DFT results

With r2SCAN+rVV10, we obtain for the reaction Si-C + H2 → Si-H + H-C of one molecule with one Si-C bond in hydrogenated amorphous silicon carbide (a-SiC:H, 42 at.% H, Si40C44H60 cell) (arithmetic mean across 3 typical bonds) (remark: this method missed its lab check on reaction energies; the glass is a bond-switching model) a reaction energy ΔE referenced to the isolated molecule and the bare glass, negative if favorable of 0.61 eV.
Calculations on dissociation of adsorbed SiF2 into adsorbed SiF and an adsorbed F atom on Si-terminated PtSi(011) (axes b < a < c) with r2SCAN+rVV10//rev-vdW-DF2 (remark: not checked against measurements) yield an energy of reaction with all species adsorbed separately of -0.37 eV.
With RPBE//rev-vdW-DF2, we obtain for cyclo[CH2CH2CHCHCH]* dissociation to CpH* and H* over Al/Rh-terminated RhAl(110) (remark: not checked against measurements) an energy of reaction with all species adsorbed separately of -0.22 eV.
With rev-vdW-DF2, we obtain for the dissociation step *CHNH2 → *NH2 + *CH on the (100) facet of TiN terminated by both N and Ti (remark: not checked against measurements) an energy of reaction with all species adsorbed separately of 0.28 eV.
With RPBE//r2SCAN+rVV10, we obtain for the etch step *PtBr + *Br → PtBr2(g) (the Pt is an adatom, and takes Br from the terrace) on Pt(111) with 0.9×10¹⁴ Br/cm² on its terrace (surface area of 1.07 nm² per cell) (remark: not checked against measurements; its electronic state is in doubt) a ΔE to the adsorbed final state, prior to desorption of -0.29 eV.
Calculations on the conversion of surface-bound IrCl3 and AlH2 into surface-bound AlH2Cl and IrCl2 on Ir(111) with RPBE//rev-vdW-DF2 (remark: this method puts whole depositions too far uphill; a bond is so stretched that an adsorbate may be little more than its pieces) yield an energy of reaction with all species adsorbed separately of -1.64 eV.
With r2SCAN+rVV10//rev-vdW-DF2, we obtain for the elementary step cyclo[CH2CH2CH2CHCH2CH2CHCH]* → 1,5-COD* + H* over Rh(111) (cod: 1,5-cyclooctadiene) (remark: not checked against measurements; the slab's lower magnetic state isn't used) an energy of reaction with all species adsorbed separately of -0.43 eV.
With optB88-vdW//rev-vdW-DF2, we obtain for the reaction MoI2* → MoI* + I* on Mo(110) precovered with 6.2 O per nm² (1.12 nm² cell) (remark: this method puts whole depositions too far uphill; the layer rearranges into a higher form than its reference, and a lower one may exist) an energy of reaction with all species adsorbed separately of 0.33 eV.